gaseous NI3⁺, doublet, cation of: nitrogen triiodide by ωB97X-D3(BJ) -> centre-to-ligand N–I distance 1.993 Å, ∠I–N–I 120 degrees